Simulation summary

At the GGA-PBEsol level, a neutral Ti vacancy in B2NbTi [Amm2, orthorhombic] (supercell of 28 atoms) (remark: doubtful: the average over energy may be far from the value at the Fermi level itself, and can even change the other way) shows an average DOS within approximately ±0.4 eV of the Fermi level of 0.438 states/eV per atom.
According to rSCAN, a (100)-oriented ordered Hf0.5Ti0.5Si surface [Pmn21, orthorhombic] (t_film = 5.5 Å) has an E_vac − EF of 4.0 eV.
According to optB88-vdW, a (11-20)-oriented AuCu3OS surface [R3m, rhombohedral] (t_film = 9.8 Å) has a calculated direct gap Eg,dir of 0.796 eV.
At the GGA-PBE level, Ta-site vanadium in Fe2Ta [Fd-3m, cubic] (on 1 of 8 sublattice sites) (remark: doubtful) shows an average DOS within approximately ±0.4 eV of the Fermi level of 1.244 states/eV per atom, a spin polarization near EF of -9.93 %, a M_tot per cell of 16.89 μB and a highest spin moment of any atom of 1.323 μB.
According to vdW-DF-cx, a (001)-oriented Co4Fe surface [Immm, orthorhombic] (t_film = 6.3 Å) has a magnetic moment per atom of 1.9 Bohr magnetons per atom.
At the MACE-MPA-0 (machine-learned potential) level, a (11-20)-oriented NiAs-type PtSn surface (t_film = 4.1 Å) shows a surface energy of 0.8 J m-2.
At the GGA-PBE level, a (100)-oriented Ni6Pt surface [C2/m, monoclinic] (t_film = 10.0 Å) (remark: doubtful: it includes the strain energy of another functional's geometry) shows a surface energy of 2.8 J m-2.
According to GGA-PBEsol, a (100)-oriented ordered Hf0.5Zr0.5O2 surface [Pmmn, orthorhombic] (t_film = 3.6 Å) has a surface energy of 1.0 J m-2.
According to GGA-PBE, a neutral vanadium-on-Ge antisite in Ge3V [Pm-3n, cubic] (supercell of 32 atoms) (remark: doubtful) has an average DOS within approximately ±0.4 eV of the Fermi level of 0.691 states/eV per atom, a spin polarization near EF of -2.57 %, a M_tot per cell of 10.76 μB and a highest spin moment of any atom of 1.460 μB.
According to WC, the (11-20) surface of CuPt-ordered InAlP2 [R3m] (6.1 Å film) (remark: doubtful: it includes the strain energy of another functional's geometry) has a surface energy of 0.9 J m-2.
At the r2SCAN+rVV10 level, STeW [Pm, monoclinic] shows an average DOS within approximately ±0.4 eV of the Fermi level of 0.257 states/eV per atom.
At the r²SCAN level, ordered W0.25Mo0.75S2 [Pmm2, orthorhombic] (remark: doubtful) shows an effective mass of electrons of 0.72 m₀.
According to GGA-PBEsol, a neutral Sn vacancy in Ca3H2Sn [Cmcm, orthorhombic] (24-atom supercell, referenced to the pure elements) has an E_f of 3.4 eV.
According to r2SCAN+SOC, a (110)-oriented GeIrPtSi surface [Pmc21, orthorhombic] (t_film = 9.3 Å) has an average DOS within approximately ±0.2 eV of the Fermi level of 0.427 states/eV per atom.
According to r²SCAN, Si-site Ge (site 4 of 4) in Si4TaTi [Amm2, orthorhombic] (x_Ge = 12.5%) has an average DOS within approximately ±0.4 eV of the Fermi level of 0.406 states/eV per atom.
At the GGA-PBEsol level, a (100)-oriented MoNi4Re surface [C2/m, monoclinic] (t_film = 15.3 Å) shows an E_vac − EF of 4.7 eV.
At the GGA-PBE level, Si-site Ce in ordered Ge1.5Si1.5N4 [P-6, hexagonal] (on 1 of 6 sublattice sites) shows an a of 8.123 Å, a unit cell dimension c of 3.101 Å, an average distance from the dopant site to its 4 nearest neighbors of 2.147 Å and a per-atom volume change ΔV/V0 of 6.533 %.
At the optB88-vdW level, a (110)-oriented AsNb surface [I41md, tetragonal] (t_film = 4.9 Å) (remark: doubtful: it includes the strain energy of another functional's geometry) shows a surface energy of 1.6 J m-2.
At the GGA-PBE level, a (110)-oriented SSeZr surface [Imma, orthorhombic] (t_film = 10.7 Å) shows an E_vac − E_CBM of 5.2 eV.
According to rVV10, the (10-10) surface of NiAs-type VP [P63/mmc] (10.7 Å film) (remark: doubtful: it includes the strain energy of another functional's geometry) has a surface energy of 1.8 J m-2.
According to GGA-PBE, Ba3EuO4 [Pm-3m, cubic] has an isotropic aggregate VS of 2.484 km/s and a ΘD (elastic) of 300.9 K.
At the MACE-MPA-0 (machine-learned potential) level, PbSiZr2 [Pmn21, orthorhombic] shows a softest optical mode frequency at q = 0 (negative if unstable) of 62.33 1/cm.
According to PBEsol+D3(BJ), a neutral Zn vacancy (site 2 of 2) in Mg4O7Zn3 [C2/m, monoclinic] (56-atom supercell, referenced to the pure elements) (remark: doubtful: it includes the strain energy of another functional's geometry) has an E_f of 4.5 eV.
According to SevenNet-0 (machine-learned potential), the (11-20) surface of YGa2 [P6/mmm] (8.5 Å film) has a surface energy of 1.1 J m-2.
At the GGA-PBEsol level, K [Im-3m, cubic] shows an average DOS within approximately ±0.4 eV of the Fermi level of 0.768 states/eV per atom.
According to LAK, a (010)-oriented ordered Sn0.5Si0.5O2 surface [Pc, monoclinic] (t_film = 16.0 Å) (remark: doubtful: it includes the strain energy of another functional's geometry) has a surface energy of 0.9 J m-2.
According to GGA-PBE, SnSi2C3 [Cm] has an a of 16.98 Å, a b lattice parameter of 3.260 Å and a unit cell dimension c of 5.676 Å.
According to Stillinger-Weber (force field), ordered Hg0.5Zn0.5Se0.5Te0.5 [Cm, monoclinic] has an atomic volume of 28 Å³/atom.
According to r2SCAN+SOC, a (001)-oriented InTe surface [Fm-3m, cubic] (t_film = 12.6 Å) has an average DOS within approximately ±0.2 eV of the Fermi level of 0.399 states/eV per atom.
According to optB88-vdW, ordered In0.75Ga0.25Sb [R3m, rhombohedral] has an average DOS within approximately ±0.4 eV of the Fermi level of 0.075 states/eV per atom.
According to GGA-PBE, As-site Bi (7-fold site) in As2Zr [Pnma, orthorhombic] (on 1 of 16 sublattice sites) has an a of 6.916 Å, a b lattice parameter of 3.755 Å, a unit cell dimension c of 9.167 Å, an average distance from the dopant site to its 7 nearest neighbors of 2.996 Å and a per-atom volume change ΔV/V0 of 2.369 %.
According to PBEsol+D3(BJ), the (010) surface of Al2B2As3Sb [Cm] (3.7 Å film) (remark: doubtful: it includes the strain energy of another functional's geometry) has a surface energy of 0.9 J m-2.